DFT results

Within PBE0-D3(BJ)//ωB97X-D3(BJ), gaseous SiH (name: silylidyne radical) (remark: this method's mean absolute error is over its lab check's limit) is found to have an adiabatic electron affinity (EA_a) of 1.35 eV. Within ωB97M-V//ωB97X-D3(BJ), gaseous SiHCl3 (name: trichlorosilane (TCS)) is found to have a VIE of 11.85 eV, an adiabatic ionization potential of 11.30 eV and an adiabatic electron affinity (EA_a) of 0.42 eV. Within r2SCAN molecular dynamics, one impact of a neutral 50 eV Ar atom on Si(100)-(2×1) with F-saturated dimers (1 F on each dimer Si) (incident along the normal, on a line that passes 1.31 Å from Si 2.5 Å below the top and 0.63 Å from Si 3.9 Å below the top, slab at 0 K) (remark: not checked against measurements; one trajectory, not a mean) is found to have a relaxed depth of the Ar that stays (below the host's highest atom, negative above it) of 2.5 Å, a distance from the Ar that stays to the nearest Si atom (after relaxing) of 2.58 Å, a number of the slab's bonds left broken (between the atoms that remain, after relaxing) of 3 and a number of new bonds in the slab (between the atoms that remain, after relaxing) of 2. Within PBEsol on HSE06 geometries, a vacancy of Ga in wurtzite GaN (P63mc) (charge -2, spin 1/2, about Cs symmetry, nucleus: N with 3 Ga at 1.92 to 1.93 Å, with the most spin) is found to have a ¹⁴N Fermi contact hyperfine constant of 22.3 MHz, a ¹⁴N dipolar HFCC A_dip (A∥ = A_iso + 2A_dip) of 26.4 MHz, a quadrupolar coupling constant C_Q for nitrogen-14 of 1.80 MHz and a spin density integrated over the atom's Voronoi cell of 0.583 electrons.